Computed values

When Y3Ru2Au (space group P4/mmm) is calculated with r²SCAN-L (remark: doubtful), the density of electronic states g(E) within roughly 0.2 eV on either side of the Fermi level is 0.524 states/eV per atom. When ZrTaNb2 (space group Fm-3m) is calculated with PBEsol, the density of electronic states g(E) within roughly 0.2 eV on either side of the Fermi level is 1.707 states/eV per atom, the average Fermi velocity is 4.449 10⁵ m/s, the GH is 30.25 GPa, the Young's modulus (Voigt–Reuss–Hill average) is 85.40 GPa, the elastic stiffness coefficient c11 is 212.3 GPa and the elastic stiffness coefficient c12 is 135.1 GPa. We ran SCAN on WTiS2Se2 (space group P-6m2) and found that its density of electronic states g(E) within roughly 0.2 eV on either side of the Fermi level is 0.146 states/eV per atom. We ran PBEsol on CdN2 (space group P6/mmm) and found that its density of electronic states g(E) within roughly 0.2 eV on either side of the Fermi level is 0.249 states/eV per atom and its average Fermi velocity is 3.782 10⁵ m/s.